Simulation summary

## PbHfS3 (space group Pnma, orthorhombic)
DFT-PBEsol results
structural energy difference relative to the Pm-3m form: -214.8 meV per atom

## KTaO3 (space group Pm-3m), started as P4mm
DFT-r2SCAN results
structural energy difference relative to the Pm-3m form: -0.01 meV per atom
VRH Poisson's ratio: 0.236
v_L (polycrystal): 7.478 km/s
transverse acoustic velocity v_T in polycrystalline form: 4.398 km/s
θ_D^el: 621.0 K
lab value: Poisson's ratio 0.27, Debye temperature 594 K (cubic perovskite, from elastic constants, low-temperature limit)